Calculated properties

β-Si$_3$N$_4$(0001) with 6.0 NH$_2$/nm² and 6.0 NH/nm², band of the wag of NH2 bonded to Hf and Si (mixed with the twist of NH2 bonded to Hf and Si; the higher in wavenumber of 2 such; one mode per cell) at the reacting site before the step N-H* + N-Hf(NH2)3* → (N)2Hf(NH2)2* + NH3 (earlier: HfCl4 binds at N-H and loses Cl as HCl, then NH3 replaces the grafted group's Cl with NH2, releasing HCl (three times)), 1.5 nm² cell / DFT (PBEsol) (remark: not checked against measurements; rough, from few k-points) / infrared intensity (per cell, summed over both in-plane directions): 330 km/mol
isolated Sn adatom on F-passivated Si(111) with one F per top-layer Si atom / r²SCAN+rVV10 (remark: this method missed its lab check on barriers; the search for paths was incomplete; a lower site may have been missed; the adatom is metastable, as it's lower once it enters or rearranges the surface; it may sink or react before it hops; a saddle lies slightly off the traced path; an idealized termination) / hopping diffusion barrier in the easiest direction: 0.192 eV
aqueous conversion of [Y(SO4)(OH)(H2O)6] (dodecahedral, singlet, ligand bound by 1 sulfuryl O) to [Y(SO4)(OH)(H2O)4] (pentagonal bipyramidal, singlet, ligand bound by 2 sulfuryl O), balanced by liquid water; ligand, in any protonation state: sulfate / ωB97M-V/SMD//B3LYP-D4 with no outer waters (remark: not checked against measurements) / standard Gibbs energy change at 25 °C: -1.1 kJ/mol
an extra Ir atom in amorphous Ga2O3, charge 0, mean over cells' lowest sites / HSE06 on r²SCAN geometries (remark: not checked against measurements; a learned potential made the glass; charge or spin leaves the guest in some cells; an electronic state is unsure) / solution energy (against a free Ir atom): -3.34 eV
the gas-phase dissociative electron attachment e⁻ + TePhCl → TePh + Cl⁻ / PBE0-D3(BJ)//ωB97X-D3(BJ) (remark: not checked against measurements) / thermochemical threshold energy at 0 K: -0.94 eV
α-cristobalite SiO$_2$ (101) with a trimethylsiloxy grafting density of 2.4 nm⁻² and a surface OH density of 2.4 nm⁻², C atom (in a molecule with no bond to the surface; bonded to 3 H and N; one of 6 alike) of intact adsorbed ZrCp(NMe2)3, coverage 0.61 per nm² / HSE06 ΔSCF on r²SCAN+rVV10 geometries (remark: not checked against measurements; one of several forms of this termination) / core-level C 1s binding-energy shift (relative to C bonded to 3 H and N in gaseous ZrCp(NMe2)3): -0.82 eV
OH-terminated anatase TiO$_2$(001) (4.7 terminal OH nm⁻²), surface O atom (bonded to H and 2 Ti; 1.2 Å below the adsorbate-free surface's top heavy atom) beside reacted NF3 (split into NO (with O from the slab, with no bond to the surface) and 3 × F (on Ti)), coverage 0.78 per nm² / r²SCAN+rVV10 (remark: the real surface's full reconstruction is left out; other products may be lower) / bond length O-H: 0.97 Å / shortest bond length O-Ti: 1.90 Å / longest bond length O-Ti: 2.08 Å
tetragonal barium titanate [#99], Mo$_{i}$ center, with the pure elements as reservoirs / HSE06 hybrid DFT (remark: the perfect host is probably unstable at 0 K; a lower state may be missing; a hybrid suits this metal reservoir poorly; not checked against measurements) / formation energy with Fermi level at valence band top (charge +2): 0.21 eV
silyl-transfer reaction MoO$_2$F$_2$ + Si$_2$Cl$_6$ → MoO$_2$(SiCl$_3$)F + SiCl$_3$F in the gas phase / PW6B95-D3(BJ)//ωB97X-D3(BJ) (remark: not checked against measurements) / activation enthalpy at 298 K (from separated reactants, singlet path): 167.5 kJ/mol
amorphous InGaZnO$_4$, O atom (bonded to 2 In, 1 Ga and 1 Zn; 3.46 Å from the defect) at an O vacancy with one H 4.2 Å away (charge -1; as H on metal; the missing O was bonded to 2 In, 1 Ga and 1 Zn; the metals nearest to the vacant site are In at 1.6 Å, In at 2.0 Å, Zn at 2.2 Å, Ga at 3.3 Å and Ga at 3.4 Å) / r2SCAN meta-GGA (remark: not checked against measurements; a learned potential made the glass; metals trap two of the electrons, and in HSE06 such forms are almost never as stable as charge +1; without the cell's charged background, about 0.2 eV higher per unit of positive charge; with the core hole its sign may differ) / initial-state O 1s binding-energy shift (relative to its element's mean in the defect-free film): -0.30 eV / initial-state O 1s binding-energy shift (relative to the same atom without the defect): -0.24 eV
the product complex of the gas-phase abstraction RhH(PF3)4 + NH2 → Rh(PF3)4 + NH3, doublet / PBE0-D3(BJ)//ωB97X-D3(BJ) (remark: not checked against measurements) / enthalpy at 298 K relative to the separated reactants: -167.1 kJ/mol
amorphous indium zinc oxide with an atomic In:Zn ratio of 5:1, O atom (bonded to 3 In; 3.00 Å from the defect) at an O vacancy (charge +2; the missing O was bonded to 4 In; nearest metals In at 2.4 Å, In at 2.4 Å, In at 2.6 Å, In at 2.7 Å and In at 3.6 Å) / r2SCAN meta-GGA (remark: such values missed their lab check; a learned potential made the glass) / quadrupole coupling C_Q of ¹⁷O: 4.20 MHz / field-gradient asymmetry η: 0.81
gaseous carbon tetrachloride (CCl4), Cl atom (bonded to C; one of 4 alike), isolated molecule / all-electron r²SCAN ΔSCF on r²SCAN+rVV10 geometries / core-level Cl 2p3/2 binding-energy shift (relative to Cl bonded to H in gaseous HCl): -0.48 eV
thermal ALD of MoSi2 on Si-terminated hexagonal MoSi2(10-11) from MoOCl4, then Si2Cl6, then H2, doses: 10 Pa for 2 s then 100 Pa for 10 s then 100 Pa for 10 s, with 5 s purges / a mean-field microkinetic model on RPBE//rev-vdW-DF2 (worse than guessing on published processes) (remark: this model missed its lab check; some by-products' volatility is assumed; saturation is unsure, as dense layers rebuild the surface; etching; that may be false, as this functional puts deposition too far uphill; the amount may depend on the film's assumed reach) / net Mo growth per cycle (200 °C): -5.0 atoms/nm² / net Si growth per cycle (200 °C): -10 atoms/nm² / net Mo growth per cycle (300 °C): -5.0 atoms/nm² / net Si growth per cycle (300 °C): -10 atoms/nm² / net Mo growth per cycle (400 °C): -5.0 atoms/nm² / net Si growth per cycle (400 °C): -10 atoms/nm²
aluminum nitride, (Ti$_{Al}$ + Li$_{Al}$) complex, charge +1, spin 1, about C1 symmetry, nucleus: Al with 4 N at 1.87 to 1.90 Å, 3.18 Å from the atom with the most spin / PBEsol on HSE06 geometries (remark: the ground state is unsure) / quadrupole coupling eQVzz/h of ²⁷Al: 3.94 MHz / net spin on the atom (in its Voronoi cell): 0.001 electrons
cleavage of the Si–Si bond in the Si cluster model Si(SiH$_3$)F$_2$-SiH$_3$ by aqueous F⁻, 2 further explicit waters, etchant at 1 mol/L, an alternative to the lowest path found, associative path / PBE0-D3(BJ)/SMD//B3LYP-D4 (remark: this method missed its lab check; rough, as a constrained structure stands in for a saddle) / Gibbs energy barrier at 25 °C (largest rise from the reactants or any minimum reached first): 65.1 kJ/mol
amorphous indium gallium zinc oxide with an atomic ratio of In:Ga:Zn = 1:4:1, O atom (bonded to 1 In and 2 Ga at 1.86 to 2.17 Å), defect-free, quenched sample 3 / r2SCAN meta-GGA (remark: such values missed their lab check; a learned potential made the glass; the sign means little, as η is near 1) / quadrupole coupling C_Q of ¹⁷O: 2.49 MHz / field-gradient asymmetry η: 0.97
N diffusion along the coincidence interface of Mo(110) with N-terminated WC-type TaN(0001), matched at 15:14 surface cells, rotated by 0.4°, TaN strained by 1.4% and -0.7% / r2SCAN meta-GGA (remark: this method missed its lab check; an idealized interface) / energy of the substitutional N above the most stable state of N there: 1.41 eV / energy of the interstitial N above the most stable state of N there: 0.00 eV
hydroxylated rutile SnO2(110), with 4.7 terminal OH and 4.7 bridging OH per nm², ordered monolayer of the aminosilane C22H49NSi (O-H* + R-SiMe2(NMe2) → O-SiMe2R* + HNMe2, R = octadecyl), 2.33 molecules per nm², 1 per cell / optB88-vdW on rev-vdW-DF2 geometries (remark: not checked against measurements; sensitive to the slab's thickness) / reaction energy per molecule (from the uncoated surface and the gas, negative if favourable): -2.69 eV
Hf$_{0.75}$Zr$_{0.25}$O$_2$:Mg (Pca2₁, 3.12% cation-site substitution, 1.56% of O sites vacant for charge balance), stress-free, one quasi-random Hf23Zr8MgO63 cell / r²SCAN+rVV10 / volume per cation site: 33.29 Å³ / mean polar displacement of the anions from their fluorite sites: 0.275 Å
ruthenium [#194], (0001) cleavage through a layer of interstitial H, 5.26 H per nm² or 1 per 3 primitive cells of the plane, neutral cell, cut between atomic planes 2.13 Å apart / r2SCAN meta-GGA / rigid separation energy (at a rigid opening of 2.2 Å): 4.642 J/m² / rigid separation energy (rigidly separated, far apart): 4.998 J/m²
amorphous gallium zinc oxide with an atomic Ga:Zn ratio of 1:1, Zn atom (bonded to 4 O; 3.73 Å from the defect) at an O vacancy holding one H (charge -1; as H on metal; the missing O was bonded to 2 Ga and 2 Zn; nearest metals Ga at 1.1 Å, Ga at 1.7 Å, Zn at 2.3 Å, Zn at 2.4 Å and Zn at 3.5 Å) / HSE06 on r²SCAN geometries (remark: such values missed their lab check; a learned potential made the glass; metals trap two of the electrons) / quadrupole coupling C_Q of ⁶⁷Zn: -15.4 MHz
the third transition state in the aqueous cleavage of the Ge-Ge bond of Ge(GeH3)(OH)2-GeH3 (a cluster model of germanium) by HF, 6 further explicit waters, etchant at 1 mol/L, associative path; at this point: H transfer / ωB97M-V/SMD//B3LYP-D4 / intrinsic atomic orbital charge on the central Ge: 1.39 e / intrinsic atomic orbital charge on the leaving Ge: -0.20 e
h-BN [P63/mmc], Mg on B's site next to N on B's site, at the measured lattice, charge 0, spin 1/2, about C1 symmetry, nucleus: N with 1 N at 1.31 Å, 1 B at 1.44 Å and 1 Mg at 1.94 Å, 1.31 Å from the atom with the most spin / DD-PBE0 on HSE06 geometries (remark: the sign means little, as η is near 1) / quadrupole coupling eQVzz/h of ¹⁴N: 5.15 MHz
the aqueous equilibrium [Au(CH3N5)(OH)(H2O)2]²⁺ ⇌ [Au(CH3N5)(OH)2(H2O)]⁺ + H⁺, ligand, in any protonation state: 5-aminotetrazolate / ωB97M-V/SMD//B3LYP-D4 with 12 explicit outer waters (remark: this method missed its lab check; the method's mean absolute error on like measurements is 1.6 log units) / pKa at 25 °C: -1.0 / standard Gibbs energy of reaction at 25 °C: -5.8 kJ/mol
monoclinic HfO$_2$(-111) hydroxylated to 2.3 bridged and 2.3 terminal OH groups/nm², S atom (bonded to 3 F, and to O of the surface) of intact adsorbed SF4, coverage 0.76 per nm² / r²SCAN ΔSCF on r²SCAN+rVV10 geometries (remark: not checked against measurements; partly dissociated, with a bond stretched by over 18%; at best metastable, as a reacted form is lower; less sure, as electrons probably drifted into a level that the hole pulls down) / core-level S 2p3/2 binding-energy shift (relative to S bonded to 4 F in gaseous SF4): -2.20 eV / final-state (screening) part of the S 2p3/2 shift (relative to S bonded to 4 F in gaseous SF4): -2.10 eV
Co(tmeda)Cl2 adsorbed on Si-terminated CoSi2(111) precovered with 2.7 N(CH3)2 per nm², 1.49 nm² cell, tmeda: tetramethylethylenediamine / optB88-vdW//rev-vdW-DF2 (remark: the same calculation in rev-vdW-DF2 missed its lab check on clean surfaces; a bond is so stretched that an adsorbate may be little more than its pieces; includes a transfer of charge that depends on the cell, and is probably overstated; an adsorbed state may be short-lived; it binds differently on the clean surface) / change in adsorption energy from the clean surface (positive if weaker): 0.39 eV
amorphous indium gallium zinc oxide with an atomic ratio of In:Ga:Zn = 2:3:1, In atom (bonded to 5 O at 2.07 to 2.23 Å) (the lower in coupling of 2 such), defect-free, quenched sample 4 / r2SCAN meta-GGA (remark: such values missed their lab check, which had only other elements; a learned potential made the glass; the sign means little, as η is near 1) / quadrupole coupling C_Q of ¹¹⁵In: 189 MHz / field-gradient asymmetry η: 0.92
amorphous indium gallium zinc oxide with an atomic ratio of In:Ga:Zn = 5:1:3, In atom (bonded to 6 O; 3.31 Å from the defect) at an O vacancy (charge +2; the missing O was bonded to 2 In and 2 Zn; nearest metals In at 2.1 Å, Zn at 2.4 Å, In at 2.5 Å, Zn at 2.7 Å and Zn at 2.9 Å) / HSE06 on r²SCAN geometries (remark: such values missed their lab check, which had only other elements; a learned potential made the glass; includes a lasting rearrangement of the glass) / quadrupole coupling C_Q of ¹¹⁵In: -180 MHz
free-standing (10-11) film of hexagonal La$_2$O$_3$, space group P-3m1, 6 cation layers thick, indexed on a 3.9 × 3.9 × 6.1 Å cell, 2×1 cell, with 3 HF taken up on each face per 55 Å² cell / one-shot HSE06 on r²SCAN+rVV10 orbitals and geometries (remark: not checked against measurements; sensitive to the arrangement of H; the k-mesh can miss a band edge) / ionisation energy (mean of both faces): 6.96 eV / electron affinity (mean of both faces): 1.40 eV / calculated band gap (counting any surface states): 5.56 eV
BiSbTe$_3$ [#10], Ru$_{Sb}$ center, an ordered alloy / DD-RSH-CAM (remark: this method missed its lab check) / highest stable charge: 0.00 e / lowest stable charge: -1 e
ZrSe$_2$/Ga$_2$Se$_3$ heterobilayer with polar α-In$_2$Se$_3$-type Ga$_2$Se$_3$, 1×1 on 1×1 cells, the polar layer strained to fit, the polar layer's dipole away from ZrSe2, which lies on its sixfold side / HSE06-D3(BJ) on r²SCAN+rVV10 geometries (remark: not checked against measurements) / electrostatic potential step (vacuum above minus below): -1.307 V